Simulation summary

monoclinic CoGaSn in #12 was studied in r2SCAN (remark: metallic, and in good metals electrons carry most of the heat), where its K/G equals 1.75, its longitudinal wave velocity equals 4.59 km s⁻¹, its transverse sound velocity equals 2.61 km s⁻¹, its average sound speed v<sub>avg</sub> equals 2.90 km s⁻¹, its Debye characteristic temperature equals 341 K and its minimal lattice thermal conductivity (k<sub>min</sub>) equals 0.85 W/m·K.
tetragonal Sc<sub>3</sub>Ga<sub>2</sub>Ge<sub>3</sub> in #108 was studied in r2SCAN (remark: metallic, and in good metals electrons carry most of the heat), where its K/G equals 2.08, its longitudinal wave velocity equals 5.00 km s⁻¹, its transverse sound velocity equals 2.71 km s⁻¹, its average sound speed v<sub>avg</sub> equals 3.02 km s⁻¹, its Debye characteristic temperature equals 342 K and its minimal lattice thermal conductivity (k<sub>min</sub>) equals 0.84 W/m·K.
GaAl14Ge in Amm2 was studied in r2SCAN (remark: metallic, and in good metals electrons carry most of the heat), where its K/G equals 3.13, its longitudinal wave velocity equals 6.07 km s⁻¹, its transverse sound velocity equals 2.88 km s⁻¹, its average sound speed v<sub>avg</sub> equals 3.24 km s⁻¹, its Debye characteristic temperature equals 381 K and its minimal lattice thermal conductivity (k<sub>min</sub>) equals 1.0 W/m·K.
monoclinic C<sub>4</sub>H<sub>12</sub>N<sub>2</sub>NiO<sub>6</sub>S<sub>2</sub> in #14 was studied in r²SCAN+rVV10, where its K/G equals 1.64, its longitudinal wave velocity equals 4.40 km s⁻¹, its transverse sound velocity equals 2.55 km s⁻¹, its average sound speed v<sub>avg</sub> equals 2.83 km s⁻¹, its Debye characteristic temperature equals 411 K and its minimal lattice thermal conductivity (k<sub>min</sub>) equals 1.3 W/m·K.
MoSn2 in P6222 was studied in r2SCAN (remark: metallic, and in good metals electrons carry most of the heat), where its K/G equals 1.66, its longitudinal wave velocity equals 5.06 km s⁻¹, its transverse sound velocity equals 2.93 km s⁻¹, its average sound speed v<sub>avg</sub> equals 3.25 km s⁻¹, its Debye characteristic temperature equals 352 K and its minimal lattice thermal conductivity (k<sub>min</sub>) equals 0.80 W/m·K.
tetragonal Cu<sub>2</sub>GaAlTe<sub>4</sub> in #82 was studied in r²SCAN+rVV10, where its K/G equals 2.11, its longitudinal wave velocity equals 4.10 km s⁻¹, its transverse sound velocity equals 2.21 km s⁻¹, its average sound speed v<sub>avg</sub> equals 2.47 km s⁻¹, its Debye characteristic temperature equals 245 K and its minimal lattice thermal conductivity (k<sub>min</sub>) equals 0.53 W/m·K.
monoclinic CaB<sub>2</sub>N<sub>2</sub>H<sub>10</sub> in #5 was studied in r²SCAN+rVV10, where its K/G equals 2.35, its longitudinal wave velocity equals 4.95 km s⁻¹, its transverse sound velocity equals 2.58 km s⁻¹, its average sound speed v<sub>avg</sub> equals 2.89 km s⁻¹, its Debye characteristic temperature equals 430 K and its minimal lattice thermal conductivity (k<sub>min</sub>) equals 1.4 W/m·K.
Within r²SCAN+U, triclinic NiGa(BO<sub>3</sub>)<sub>2</sub> in #2 is found to have a K/G of 1.74, a longitudinal wave velocity of 8.14 km s⁻¹, a transverse sound velocity of 4.65 km s⁻¹, an average sound speed v<sub>avg</sub> of 5.16 km s⁻¹, a Debye characteristic temperature of 754 K and a minimal lattice thermal conductivity (k<sub>min</sub>) of 2.3 W/m·K.
Within r2SCAN, orthorhombic La<sub>4</sub>InSn<sub>3</sub> in #25 (remark: metallic, and in good metals electrons carry most of the heat) is found to have a K/G of 1.91, a longitudinal wave velocity of 3.83 km s⁻¹, a transverse sound velocity of 2.13 km s⁻¹, an average sound speed v<sub>avg</sub> of 2.37 km s⁻¹, a Debye characteristic temperature of 221 K and a minimal lattice thermal conductivity (k<sub>min</sub>) of 0.44 W/m·K.
Within r²SCAN+rVV10, monoclinic MnPtSe<sub>4</sub> in #12 is found to have a K/G of 1.72, a longitudinal wave velocity of 3.07 km s⁻¹, a transverse sound velocity of 1.76 km s⁻¹, an average sound speed v<sub>avg</sub> of 1.95 km s⁻¹, a Debye characteristic temperature of 210 K and a minimal lattice thermal conductivity (k<sub>min</sub>) of 0.48 W/m·K.
Within r²SCAN+rVV10, triclinic Bi<sub>4</sub>(P<sub>2</sub>Se<sub>6</sub>)<sub>3</sub> in #2 is found to have a K/G of 1.66, a longitudinal wave velocity of 2.84 km s⁻¹, a transverse sound velocity of 1.64 km s⁻¹, an average sound speed v<sub>avg</sub> of 1.82 km s⁻¹, a Debye characteristic temperature of 182 K and a minimal lattice thermal conductivity (k<sub>min</sub>) of 0.38 W/m·K.
Within r²SCAN+rVV10, orthorhombic Ca<sub>2</sub>CuSb<sub>2</sub> in #36 (remark: metallic, and in good metals electrons carry most of the heat) is found to have a K/G of 2.14, a longitudinal wave velocity of 3.66 km s⁻¹, a transverse sound velocity of 1.96 km s⁻¹, an average sound speed v<sub>avg</sub> of 2.19 km s⁻¹, a Debye characteristic temperature of 219 K and a minimal lattice thermal conductivity (k<sub>min</sub>) of 0.47 W/m·K.